Computed values

With binary-encounter-Bethe (BEB) theory on G0W0 levels//ωB97X-D3(BJ), we obtain for gaseous Rh(SiH3)(CO)2 (name: dicarbonyl(silyl)rhodium) (remark: not checked against measurements) a peak total electron-impact ionisation cross-section of 17.5 Å² and an incident electron energy at maximum ionization cross section of 76 eV.
Calculations on gaseous Zn(dmae)2 (name: bis(2-dimethylaminoethoxo)zinc) with binary-encounter-Bethe (BEB) theory on Hartree-Fock orbitals with an ωB97M-V threshold (remark: this method missed its lab check) yield a peak total electron-impact ionisation cross-section of 29.7 Å².
Calculations on gaseous AlH(OH)2 (name: hydridodihydroxoaluminium) with binary-encounter-Bethe (BEB) theory on Hartree-Fock orbitals with an ωB97M-V threshold (remark: this method missed its lab check) yield a peak total electron-impact ionisation cross-section of 6.40 Å².
Calculations on gaseous La(NH2)(OiPr)2 (name: amidodiisopropoxolanthanum) with binary-encounter-Bethe (BEB) theory on G0W0 levels//ωB97X-D3(BJ) (remark: not checked against measurements) yield a peak total electron-impact ionisation cross-section of 31.1 Å² and an incident electron energy at maximum ionization cross section of 74 eV.